Calculated properties

Task: estimate the r2SCAN+SOC result for barium germanide (BaGe₂) (space group No. 212).
Answer: valence spin splitting 33 meV and conduction spin splitting 12 meV

Q: What does r2SCAN+SOC give for AcCN₂Cl (space group No. 11)?
A: The valence spin splitting is 0.00 meV, the valence spin splitting coefficient α is 0.00 eV Å, the conduction spin splitting is 0.00 meV and the conduction spin splitting coefficient α is 0.00 eV Å.

Task: estimate the r2SCAN+SOC result for C₂₆H₂₀N₂S₆ (space group No. 2).
Answer: valence spin splitting 0.00 meV, valence spin splitting coefficient α 0.00 eV Å, conduction spin splitting 0.00 meV and conduction spin splitting coefficient α 0.00 eV Å

Task: estimate the r2SCAN+SOC result for C₈H₈Br₂O₂ (space group No. 14).
Answer: valence spin splitting 0.00 meV, valence spin splitting coefficient α 0.00 eV Å, conduction spin splitting 0.00 meV and conduction spin splitting coefficient α 0.00 eV Å

Task: estimate the r2SCAN+SOC result for magnesium cadmium bromide (Mg₃CdBr₈) (space group No. 166).
Answer: valence spin splitting 0.00 meV, valence spin splitting coefficient α 0.00 eV Å, conduction spin splitting 0.00 meV and conduction spin splitting coefficient α 0.00 eV Å

Q: What does r2SCAN+SOC give for Zn₂PCl (space group No. 122)?
A: The valence spin splitting is 5 meV and the conduction spin splitting is 0.00 meV.

Task: estimate the r2SCAN+SOC result for SbAs (space group P213).
Answer: valence spin splitting 5 meV and conduction spin splitting 41 meV

Task: estimate the r2SCAN+SOC result for C₂₆H₃₂N₂O₁₃ (space group No. 5).
Answer: valence spin splitting 0.00 meV and conduction spin splitting 0.00 meV

Q: What does r2SCAN+SOC give for CsK2B4PO10 (space group P-1)?
A: The valence spin splitting is 0.00 meV, the valence spin splitting coefficient α is 0.00 eV Å, the conduction spin splitting is 0.00 meV and the conduction spin splitting coefficient α is 0.00 eV Å.

Task: estimate the r2SCAN+SOC result for AlCsSi₃O₈ (space group No. 2).
Answer: valence spin splitting 0.00 meV, valence spin splitting coefficient α 0.00 eV Å, conduction spin splitting 0.00 meV and conduction spin splitting coefficient α 0.00 eV Å

Q: What does r2SCAN+SOC give for magnesium indium sulfide (MgIn₂S₄) (space group No. 166)?
A: The valence spin splitting is 0.00 meV, the valence spin splitting coefficient α is 0.00 eV Å, the conduction spin splitting is 0.00 meV and the conduction spin splitting coefficient α is 0.00 eV Å.

Task: estimate the r2SCAN+SOC result for intermetallic Na₄BaBi₂ (space group No. 166).
Answer: valence spin splitting 0.00 meV, valence spin splitting coefficient α 0.00 eV Å, conduction spin splitting 0.00 meV and conduction spin splitting coefficient α 0.00 eV Å

Q: What does r2SCAN+SOC give for C₁₆H₁₁F₃O (space group No. 2)?
A: The valence spin splitting is 0.00 meV, the valence spin splitting coefficient α is 0.00 eV Å, the conduction spin splitting is 0.00 meV and the conduction spin splitting coefficient α is 0.00 eV Å.

Task: estimate the r2SCAN+SOC result for MgCd2F6 (space group P42/mnm).
Answer: valence spin splitting 0.00 meV, valence spin splitting coefficient α 0.00 eV Å, conduction spin splitting 0.00 meV and conduction spin splitting coefficient α 0.00 eV Å

Q: What does r2SCAN+SOC give for tetragonal HfSrO₃ (space group No. 140)?
A: The valence spin splitting is 0.00 meV, the valence spin splitting coefficient α is 0.00 eV Å, the conduction spin splitting is 0.00 meV and the conduction spin splitting coefficient α is 0.00 eV Å.

Task: estimate the r2SCAN+SOC result for Na3PdSc3O8 (space group R-3m).
Answer: valence spin splitting 0.00 meV, valence spin splitting coefficient α 0.00 eV Å, conduction spin splitting 0.00 meV and conduction spin splitting coefficient α 0.00 eV Å

Q: What does r2SCAN+SOC give for Ac₂ONI (space group No. 119)?
A: The valence spin splitting is 47 meV and the conduction spin splitting is 0.00 meV.

Task: estimate the r2SCAN+SOC result for Ba6As2PCl3 (space group C2/m).
Answer: valence spin splitting 0.00 meV, valence spin splitting coefficient α 0.00 eV Å, conduction spin splitting 0.00 meV and conduction spin splitting coefficient α 0.00 eV Å

Q: What does r2SCAN+SOC give for C₃H₈NaO₆P (space group No. 14)?
A: The valence spin splitting is 0.00 meV, the valence spin splitting coefficient α is 0.00 eV Å, the conduction spin splitting is 0.00 meV and the conduction spin splitting coefficient α is 0.00 eV Å.

Task: estimate the r2SCAN+SOC result for calcium tantalum nitride (Ca₂TaN₃) (space group No. 64).
Answer: valence spin splitting 0.00 meV, valence spin splitting coefficient α 0.00 eV Å, conduction spin splitting 0.00 meV and conduction spin splitting coefficient α 0.00 eV Å

Q: What does r2SCAN+SOC give for IrICl₂ (space group No. 2)?
A: The valence spin splitting is 0.00 meV, the valence spin splitting coefficient α is 0.00 eV Å, the conduction spin splitting is 0.00 meV and the conduction spin splitting coefficient α is 0.00 eV Å.

Task: estimate the r2SCAN+SOC result for barium lanthanum sulfide (BaLa₂S₄) (space group No. 122).
Answer: valence spin splitting 0.00 meV and conduction spin splitting 0.00 meV

Task: estimate the r2SCAN+SOC result for CsBa2Br5 (space group P21/c).
Answer: valence spin splitting 0.00 meV, valence spin splitting coefficient α 0.00 eV Å, conduction spin splitting 0.00 meV and conduction spin splitting coefficient α 0.00 eV Å

Task: estimate the r2SCAN+SOC result for rubidium beryllium selenide (Rb₂Be₃Se₄) (space group No. 72).
Answer: valence spin splitting 0.00 meV, valence spin splitting coefficient α 0.00 eV Å, conduction spin splitting 0.00 meV and conduction spin splitting coefficient α 0.00 eV Å

Task: estimate the r2SCAN+SOC result for C₁₆H₁₃IN₂O (space group No. 2).
Answer: valence spin splitting 0.00 meV, valence spin splitting coefficient α 0.00 eV Å, conduction spin splitting 0.00 meV and conduction spin splitting coefficient α 0.00 eV Å

Q: What does r2SCAN+SOC give for BiCsBrF₃ (space group No. 12)?
A: The valence spin splitting is 0.00 meV, the valence spin splitting coefficient α is 0.00 eV Å, the conduction spin splitting is 0.00 meV and the conduction spin splitting coefficient α is 0.00 eV Å.

Q: What does r2SCAN+SOC give for rubidium gold bromide (Rb₅AuBr₄) (space group No. 139)?
A: The valence spin splitting is 0.00 meV, the valence spin splitting coefficient α is 0.00 eV Å, the conduction spin splitting is 0.00 meV and the conduction spin splitting coefficient α is 0.00 eV Å.

Q: What does r2SCAN+SOC give for TaKI₃Cl₃ (space group No. 160)?
A: The valence spin splitting is 0.00 meV, the valence spin splitting coefficient α is 0.07 eV Å, the conduction spin splitting is 0.00 meV and the conduction spin splitting coefficient α is 0.07 eV Å.

Q: What does r2SCAN+SOC give for intermetallic CsRb₃Mg₂Pb₂ (space group No. 6)?
A: The valence spin splitting is 28 meV, the conduction spin splitting is 14 meV and the conduction spin splitting coefficient α is 0.76 eV Å.

Q: What does r2SCAN+SOC give for Ba2HfF8 (space group Pnma)?
A: The valence spin splitting is 0.00 meV, the valence spin splitting coefficient α is 0.00 eV Å, the conduction spin splitting is 0.00 meV and the conduction spin splitting coefficient α is 0.00 eV Å.

Q: What does r2SCAN+SOC give for silver indium hafnium telluride (AgInHfTe₃) (space group No. 63)?
A: The valence spin splitting is 0.00 meV, the valence spin splitting coefficient α is 0.00 eV Å, the conduction spin splitting is 0.00 meV and the conduction spin splitting coefficient α is 0.00 eV Å.

Q: What does r2SCAN+SOC give for UPb₂TeO₈ (space group No. 14)?
A: The valence spin splitting is 0.00 meV, the valence spin splitting coefficient α is 0.00 eV Å, the conduction spin splitting is 0.00 meV and the conduction spin splitting coefficient α is 0.00 eV Å.